{"formula": "rhombohedral AlF3(01-12) on tetragonal HgCdTe2(100) [zincblende (110)]", "xc": "r²SCAN+rVV10 with HSE06 band edges", "hole barrier from the film into the substrate [eV]": -7.46, "electron barrier from the substrate into the film [eV]": 2.85}
{"formula": "P63/mmc K3Sb(0001) on I41/amd CaCrO4(110)", "xc": "r²SCAN+rVV10 with HSE06 band edges", "hole barrier from the film into the substrate [eV]": 2.99, "electron barrier from the substrate into the film [eV]": 0.300}
{"formula": "trigonal SnS2(0001) on tetragonal TaBO4(100)", "xc": "r²SCAN+rVV10 with HSE06 band edges", "hole barrier from the film into the substrate [eV]": 1.72, "electron barrier from the substrate into the film [eV]": -1.29}
{"formula": "cubic MgO(100) on rhombohedral Cs2O(0001)", "xc": "r²SCAN+rVV10 with HSE06 band edges", "hole barrier from the film into the substrate [eV]": -3.89, "electron barrier from the substrate into the film [eV]": 0.535}
{"formula": "I-42d CuAlTe2(110) on F-43m BN(110)", "xc": "r²SCAN+rVV10 with HSE06 band edges", "hole barrier from the film into the substrate [eV]": 2.34, "electron barrier from the substrate into the film [eV]": -1.34}
{"formula": "F-43m GaP(110) on F-43m AlAs(110)", "xc": "r²SCAN+rVV10 with HSE06 band edges", "hole barrier from the film into the substrate [eV]": 0.0306, "electron barrier from the substrate into the film [eV]": 0.263}
{"formula": "orthorhombic BaBr2(001) on hexagonal BaNiO3(10-10), coincidence cell 2", "xc": "r²SCAN+rVV10 with HSE06 band edges", "hole barrier from the film into the substrate [eV]": 0.778, "electron barrier from the substrate into the film [eV]": 2.77}
{"formula": "orthorhombic NaMgF3(001) on rhombohedral ZnSnF6(01-12)", "xc": "r²SCAN+rVV10 with HSE06 band edges", "hole barrier from the film into the substrate [eV]": 0.329, "electron barrier from the substrate into the film [eV]": 3.61}
{"formula": "cubic KBr(100) on cubic Mg3NF3(100)", "xc": "r²SCAN+rVV10 with HSE06 band edges", "hole barrier from the film into the substrate [eV]": -1.06, "electron barrier from the substrate into the film [eV]": -1.02}
{"formula": "hexagonal PbI2(0001) [4H polytype] on tetragonal TeO2(100)", "xc": "r²SCAN+rVV10 with HSE06 band edges", "hole barrier from the film into the substrate [eV]": -0.0896, "electron barrier from the substrate into the film [eV]": -2.02}
{"formula": "hexagonal WS2(0001) on tetragonal OsAl2(001)", "xc": "r²SCAN+rVV10 with HSE06 band edges", "hole barrier from the film into the substrate [eV]": -0.187, "electron barrier from the substrate into the film [eV]": 0.283}
{"formula": "Fm-3m BaO(100) on I4/mmm Sm2O2Te(102)", "xc": "r²SCAN+rVV10 with HSE06 band edges", "remark": "4f levels left out", "hole barrier from the film into the substrate [eV]": -1.65, "electron barrier from the substrate into the film [eV]": -0.446}